First-principles data

4H-silicon carbide, magnesium interstitial by DD-RSH-CAM (remark: a further charge may be stable; a lower state may be missing; this method missed its lab check) -> maximum stable charge state 2 e, minimum stable charge q_min 0.00 e
gas-phase reaction GaMe2(NHiPr) → GaMe2(NH2) + propene by transition-state theory on ωB97M(2)//PBE0-D3(BJ) (remark: not checked against measurements) -> decadic logarithm of k∞ in s⁻¹ at a temperature of 200 °C -20.1, decadic logarithm of k∞ in s⁻¹ at a temperature of 300 °C -14.2, decadic logarithm of k∞ in s⁻¹ at a temperature of 400 °C -10.0
wurtzite CdS (space group P63mc), Si on S's site by r2SCAN+rVV10 with HSE06 band edges (remark: a charge may not be stable) -> E(+2/+1) - E_VBM 1.00 eV, E_CBM - E(+2/+1) 1.23 eV, E(+1/0) - E_VBM 1.01 eV, donor ionization energy (+1/0) 1.22 eV
gaseous ScCl2(NHMe), name: dichloro(methylamido)scandium by binary-encounter-Bethe (BEB) theory on Hartree-Fock orbitals with an ωB97M-V threshold (remark: not checked against measurements; Hartree-Fock's electronic state may differ from DFT's) -> total electron ionization (EI) cross-section maximum 14.5 Å², electron kinetic energy at the ionisation cross-section peak (E_peak) 72 eV
β-gallium oxide, nitrogen interstitial, spin magnetic moments of 1 and 0 μB in charge states 0 and -1, respectively, metastable in charge state -1 by HISS (remark: such values missed their lab check) -> vertical optical ionization energy, electron to the conduction band, initial charge state -1 2.38 eV
the gas-phase reaction Co(CF3)(CO)4 → Co(CF3)(CO)3 + CO by a collision-limit estimate on PBE0-D3(BJ) (remark: not checked against measurements; a ground state's spin is unsure) -> log10 k∞ (s⁻¹), upper bound, 200 °C 4.4, log10 k∞ (s⁻¹), upper bound, 300 °C 6.9, log10 k∞ (s⁻¹), upper bound, 400 °C 8.7
otherwise bare In2O3(111) slab in the bixbyite structure carrying 5.1 adsorbed HCl per nm², removal of one surface atom as InCl3(g), periodic surface cell, 1.78 nm² in area by RPBE//r2SCAN+rVV10 (remark: not checked against measurements; a rebuilt layer, which a real surface needn't reach; an upper bound) -> removal energy at the easiest site found, with any ligands taken from the surface 1.33 eV
Al in place of Hf paired with a vacancy of O at the 180° domain wall on (110) in polar orthorhombic (Pca21) Hf0.5Zr0.5O2, with the tetragonal pattern reversed and the polar layers in register, cations ordered in planes that alternate along c, charge +1, defect at (0, 0, 0) and (0.25, -0.25, 0.25) of the non-polar parent's cell, 3-fold O site, one defect per 74 Å² of wall by r2SCAN+rVV10 (remark: not checked against measurements; uncorrected for its images' field, which can attract the wall) -> E_bind (defect–wall, positive when attractive) 0.626 eV, absolute value of the defect energy difference between the two domains 0.000 eV
the gas-phase reaction BHMe2 → BHMe + Me by ωB97M(2)//PBE0-D3(BJ) (remark: not checked against measurements) -> bond dissociation enthalpy at 298 K 442.0 kJ/mol
dissociation step *CCHCH2CC → *CCH2CHC + *C on the (111) facet of Ir by harmonic transition-state theory on r2SCAN+rVV10//rev-vdW-DF2 (remark: the same calculation in rev-vdW-DF2 missed its lab check on barriers) -> log₁₀ of the forward rate constant kf (s⁻¹) at 200 °C -0.7, log₁₀ of the forward rate constant kf (s⁻¹) at 300 °C 1.7, log₁₀ of the forward rate constant kf (s⁻¹) at 400 °C 3.3, log10 of the reverse reaction rate per site in s⁻¹ at unit coverages and 300 °C -1.4
Y:Hf0.5Zr0.5O2 in the antipolar Pbca phase, 6.25 cation% Y, with compensating V_O on 1.56% of O sites, coherent with the (001) plane of the polar phase at -3% biaxial strain, in its own most stable orientation, one SQS supercell (Hf15Zr15Y2O63) by r2SCAN+rVV10 -> average volume per cation 33.18 Å^3, σin-plane, mean (+ tensile, − compressive) -4.0 GPa
face-centered cubic aluminum, H(i) diffusion, path: the lowest for long-range travel by PBEsol (remark: a rival form or path lies close; this method missed its lab check) -> activation energy for migration under hydrostatic strain, volume change -1.5% 0.174 eV, activation energy for migration under hydrostatic strain, volume change +1.5% 0.169 eV, diffusion barrier with -2% equibiaxial strain applied in the (111) plane (most favourable orientation) 0.163 eV, diffusion barrier with +2% equibiaxial strain applied in the (111) plane (most favourable orientation) 0.150 eV, migration energy at -1% strain under uniaxial stress along [100], most favorable orientation 0.172 eV, migration energy at +1% strain under uniaxial stress along [100], most favorable orientation 0.171 eV
gas-phase ion-pair formation e⁻ + SbEtCl2 → SbCl2⁻ + C2H5⁺ + e⁻ by ωB97M-V//ωB97X-D3(BJ) (remark: not checked against measurements; a ground state's spin is unsure) -> thermochemical reaction threshold ΔE(0 K) 8.50 eV
diamond-cubic germanium, substitutional osmium, net magnetization 0 μB (q = 0), 1 μB (q = -1) by DD-r2SCAN (remark: one charge would lose its carrier to a band; such values missed their lab check) -> vertical optical ionization energy, electron to the conduction band, initial charge state -1 0.05 eV, vertical emission energy for radiative capture of a hole by the defect in charge state -1 0.65 eV
the gas-phase dissociation PF2Cl⁺ → PFCl + F⁺ by ωB97M-V//ωB97X-D3(BJ) (remark: not checked against measurements) -> dissociation energy D_0 12.09 eV
one Li atom on defect-free freestanding single-layer 1H-MoTe2 by HSE06+rVV10 on r2SCAN+rVV10 geometries (remark: not checked against measurements) -> Eb for penetration through the sheet, from the landing site 1.34 eV
tungsten (space group #229), substitutional lithium by r2SCAN -> relaxation volume V_rel calculated with a supercell of 216 lattice sites -3.0 Å^3, nearest defect atom–W distance 2.76 Å, Bader charge of the Li defect atom 0.83 e
TiN(111) bearing a full monolayer of O on the next N sites, one third of them capped with H, vs. amorphous SiO2 at 4.1 OH/nm², initial uptake of trichloro(cyclopentadienyl)hafnium with no inhibitor, precursor supplied at 10 Pa by transition-state theory on r2SCAN+rVV10 (no better than guessing on published processes) (remark: this method missed its lab check on sticking probabilities; first steps on ideal surfaces, not a film's selectivity; one patch of a glass that a learned potential made; the slab has a lower form; this approach missed its lab check on selectivity; uptake on SiO2 may be too low; uptake on oxidised TiN may be too low) -> base-10 logarithm of the oxidized-TiN-to-SiO2 uptake rate ratio at 150 °C -3.4, base-10 logarithm of the oxidized-TiN-to-SiO2 uptake rate ratio at 250 °C -2.7, base-10 logarithm of the oxidized-TiN-to-SiO2 uptake rate ratio at 350 °C -2.2
gas-phase ion-pair process e⁻ + Y(NH2)2 → Y(NH2)⁺ + NH2⁻ + e⁻ by ωB97M-V//ωB97X-D3(BJ) (remark: not checked against measurements) -> thermochemical reaction threshold ΔE(0 K) 8.99 eV
non-polar orthorhombic (Pbcn) HfO2 with Al on 6.25% of the cation sites and Ta on 6.25% of the cation sites, stress-free, one quasi-random Hf28Al2Ta2O64 cell by r2SCAN (remark: not checked against measurements) -> minimum pseudocubic lattice parameter 4.868 Å, intermediate edge length of the pseudocubic cell 5.180 Å, maximum pseudocubic lattice parameter 5.701 Å
inward hopping of F at the Si termination of tetragonal MoSi2(112), F at 1.2 at./nm², from its strongest binding site on the surface to its strongest within 2.15 Å below it by r2SCAN+rVV10 on rescaled rev-vdW-DF2 geometries (remark: not checked against measurements; the saddle leads to a state with a displaced host atom) -> overall barrier height excluding zero-point energy 5.18 eV
the gas-phase dissociative ionization e⁻ + GaCl2(NH2) → GaCl2⁺ + NH2 + 2 e⁻ by B2GP-PLYP-D3(BJ)//ωB97X-D3(BJ) (remark: not checked against measurements) -> thermochemical reaction threshold ΔE(0 K) 11.79 eV
transition state of the gas-phase reaction Hf(N(CH3)2)4 + cyclo[NHSiH2NHSiH2] → Hf(NHSiH2NHSiH2N(CH3)2)(N(CH3)2)3, singlet path, step 2 of 2; second reactant: a molecular model of a silazane ring of two Si; surface modeled: silicon nitride by ωB97X-D3(BJ) -> scissile Hf–N bond distance 2.29 Å, Mayer bond order (MBO) of the Hf–N bond cleaved during the reaction 0.48, scissile Si–N bond distance 1.89 Å, Mayer bond order (MBO) of the Si–N bond cleaved during the reaction 0.73, Hf-N bond distance (bond that forms during the reaction) 2.34 Å, Mayer bond order of the Hf–N bond formed in the reaction 0.42
a-InGaZnO4 model prepared by cooling at 270 K/ps, In atom (bonded to 6 O; 2.29 Å from the defect) at an O vacancy (charge +2; the missing O was bonded to 1 In, 1 Ga and 2 Zn; nearest metals Zn at 1.6 Å, In at 2.3 Å, Zn at 2.3 Å, Ga at 2.7 Å and In at 3.4 Å) by LAK on r2SCAN geometries (remark: such values missed their lab check, which had only other elements; a learned potential made the glass) -> ¹¹⁵In NMR quadrupolar coupling parameter C_Q -81 MHz
Pt5SiSb (space group #123), cell and coordinates from the r²SCAN meta-GGA by PBEsol -> ρ₀λ product along a (constant mean free path approximation) 20.9 ×10⁻¹⁶ Ω m², ρ₀λ product along c (constant mean free path approximation) 12.0 ×10⁻¹⁶ Ω m², resistivity scaling figure of merit ρλ (constant-λ approximation, from orientation-averaged σ) 16.8 ×10⁻¹⁶ Ω m²
Al/P co-doped tetragonal HfO2 (P42/nmc) with 6.25% Al and 6.25% P on the cation sites, stress-free, Hf28Al2P2O64 SQS supercell, one configuration by r2SCAN+rVV10 (remark: not checked against measurements; the tetragonal cell is distorted, and is tetragonal only on average) -> ε∞ (mean) 4.52
gas-phase reaction Rh(cod)Cp → Rh(cyclo[CH2CH2CHCHCH2CHCHCH])Cp + H, cod: 1,5-cyclooctadiene by a collision-limit estimate on r2SCAN-D4//PBE0-D3(BJ) with Lindemann falloff (remark: not checked against measurements) -> upper-limit log10 k (k in s⁻¹) at 300 °C with 100 Pa of N2 as bath gas -14.8
Zn substituting for one Co atom at a depth of 4.1 Å in Al/Co-terminated CoAl(110) by r2SCAN+rVV10 on rescaled rev-vdW-DF2 geometries (remark: the same calculation in rev-vdW-DF2 missed its lab check on pure metals; the slab may have a lower magnetic state) -> energy to replace one cobalt atom with zinc, using solid zinc and ferromagnetic solid cobalt as reservoirs 1.68 eV
BiReO4 (space group #63), r2SCAN-relaxed structure, a < c < b by LAK -> ballistic conductance per unit area across the (111) plane 0.438 ×10¹⁵ S/m²
(0001) face of ruthenium with 25% of its hcp hollows filled by oxygen in a 2×2 superstructure, Cl atom (in Cl3Ti; bonded to Ti, and to Ru of the surface; one of 2 alike) of the adsorbed product of the step TiCl4 → TiCl3* + Cl*, 0.99 nm⁻² coverage by r2SCAN ΔSCF on r2SCAN+rVV10 geometries (remark: its lab check passed, but had no case like this; the product may have lower forms) -> Cl 2p3/2 core-level binding energy relative to EF (calibrated against one experimental peak) 198.17 eV
indium antimonide (space group #216), C substituting for In at an intrinsic stacking fault (ISF) on (111), in the q = +1 charge state by PBEsol on rescaled r2SCAN geometries (VASP) (remark: not checked against measurements; the reference site may not be converged; uncertain by about 0.005 eV from the potential step across the fault) -> dopant segregation energy at the site closest to the fault plane, taken from the side of the polar fault with the lower dopant energy, negative values meaning segregation is favored -0.010 eV, dopant segregation energy at the most favorable site near the fault, taken from the side of the polar fault with the lower dopant energy, negative values meaning segregation is favored -0.011 eV
Si(110) surface with all other surface sites capped by H, reaction Br* + H* → HBr(g) (recombinative desorption) at two bonded surface atoms (Si-Br and Si-H), slab model with a 1.25 nm² lateral cell by transition-state theory on HSE06-D3(BJ)//r2SCAN+rVV10 with a ωB97M-V cluster correction (remark: r2SCAN+rVV10 missed its lab check on barriers; the products lie above the transition state; the saddle may be that of another motion) -> decadic logarithm of the kinetic constant for passing over the barrier, k in s⁻¹, at 400 °C -8.8, decadic logarithm of the kinetic constant for passing over the barrier, k in s⁻¹, at 600 °C -3.7, decadic logarithm of the kinetic constant for passing over the barrier, k in s⁻¹, at 800 °C -0.5, decadic logarithm of the kinetic constant for passing over the barrier, k in s⁻¹, at 1000 °C 1.7